First-principles data

1. RbNaO (space group P4/nmm), (100) surface, 4.0 Å film: HLE17 IP 2.5 eV
2. Cd3Hg2S2Te3 (space group Cm), (010) surface, 8.8 Å film: DFT (r2SCAN) IP 5.6 eV
3. (010)-oriented HgBa₂PSb surface (space group P2₁/m, No. 11), 11.7 Å film: DFT (r2SCAN) IP 3.8 eV
4. (010)-oriented Ga₂CuAsSe₂ surface (space group Cmc2₁, No. 36), 6.8 Å film: DFT (r2SCAN) IP 5.2 eV
5. CuAsF₅ (space group C2/c, No. 15), nanosheet, 2 layers: rVV10 (remark: not the ground state) IP 8.1 eV
6. (100)-oriented CoScH₃ surface (space group Cmcm, No. 63), 3.4 Å film: PBEsol+SOC IP 2.9 eV
7. (112̄0)-oriented Mg₂SrP₂ surface (space group P3̄m1, No. 164), 12.8 Å film: mBEEF IP 4.7 eV
8. (010)-oriented SrSbO₂Cl surface (space group P2₁/m, No. 11), 8.3 Å film: hybrid DFT (HSE06) IP 6.1 eV
9. Sb₆S₃Se₂Te₄ (space group Cm, No. 8), nanosheet, 1 layer: vdW-DF3-opt1 (remark: doubtful) IP 5.2 eV
10. Mg2CdZnSe4 (space group I-42m), (100) surface, 8.9 Å film: hybrid DFT (HSE06) IP 6.5 eV
11. CaAlSiH (space group P3m1), (11-20) surface, 8.2 Å film: AM05 IP 3.9 eV
12. (010)-oriented WLa₂N₄ surface (space group Fddd, No. 70), 5.3 Å film: hybrid DFT (HSE06) IP 5.2 eV
13. In6PSb5 (space group C2), (100) surface, 6.8 Å film: DFT (r2SCAN) IP 4.9 eV
14. (010)-oriented PbK₂SSe surface (space group P2₁/m, No. 11), 8.6 Å film: optB88-vdW IP 3.5 eV
15. (100)-oriented GaIn₂AsSb₂ surface (space group I4̄m2, No. 119), 4.4 Å film: hybrid DFT (HSE06) IP 5.1 eV
16. RuOsTe4 (space group P2/m), (110) surface, 12.8 Å film: SG4 IP 4.5 eV
17. (001)-oriented Nb₂SnO₆ surface (space group C2/c, No. 15), 11.1 Å film: HSE03 IP 7.1 eV
18. (010)-oriented LiPoO₂Br surface (space group P2₁/m, No. 11), 4.1 Å film: DFT (r2SCAN) IP 7.0 eV
19. (100)-oriented Ga₂AgAsSe₂ surface (space group I4̄m2, No. 119), 4.0 Å film: WC IP 4.3 eV
20. (010)-oriented ZnHgBe₂Se₄ surface (space group Cm, No. 8), 5.8 Å film: HISS+SOC IP 6.6 eV
21. (100)-oriented Ga₃In₂P₄As surface (space group Imm2, No. 44), 8.0 Å film: hybrid DFT (HSE06) IP 5.5 eV
22. (311)-oriented diamond cubic Si surface (space group Fd3̄m, No. 227), 16.4 Å film, hydrogen-capped: DFT (r2SCAN) IP 4.9 eV
23. HfSi2C3 (space group Imm2), (100) surface, 9.6 Å film: HLE16 IP 5.2 eV
24. (010)-oriented PdSr₂O₄ surface (space group Pbam, No. 55), 9.8 Å film: OFR2 IP 3.6 eV